Simulation summary

[transition-state theory on r2SCAN+rVV10] α-cristobalite SiO₂(101) with 4.9 Q3 silanols (single Si-OH) per nm², reaction Y-O-H* + Hf(NMe2)4 → Y-O-Hf(NMe2)3* + HNMe2 (next cycle's ligand exchange; following O-H* + YCp3 → O-Y(C5H5)2* + CpH and then O-Y(C5H5)2* + H2O → O-Y(C5H5)(OH)* + CpH and then O-Y(C5H5)(OH)* + H2O → O-Y(OH)2* + CpH; the grafted Y is bonded to three O and one OH of the surface), surface cell area 1.63 nm² (remark: this method missed its lab check on barriers; a barrierless path may exist; a lower path may exist; a surface group had already gained or lost an atom, unlike in the equation; the reference surface relaxed to a lower form; the starting fragment isn't quite the equation's): lg(k/s⁻¹), adsorbed state → TS, at 100 °C = 10.5, lg(k/s⁻¹), adsorbed state → TS, at 200 °C = 10.9, lg(k/s⁻¹), adsorbed state → TS, at 300 °C = 11.2, lg(k/s⁻¹), adsorbed state → TS, at 400 °C = 11.4